HfTiNbN3 (I4mm) was studied in r2SCAN+SOC (remark: doubtful: it includes the strain energy of another functional's geometry), where its E_f equals -1.66 eV per atom.